Calculated properties

the reaction CHC(O)CC(C)O* + O* → CC(O)CC(C)O* + OH* on Mo(321); harmonic transition-state theory on rev-vdW-DF2 (remark: this method missed its lab check on barriers); lg(k_f/s⁻¹) at 200 °C, site-normalised, unit coverages: -2.9; lg(k_f/s⁻¹) at 300 °C, site-normalised, unit coverages: -0.1; lg(k_f/s⁻¹) at 400 °C, site-normalised, unit coverages: 1.9; log10 of the reverse rate constant in s⁻¹ at 300 °C, per site at unit coverages: 6.8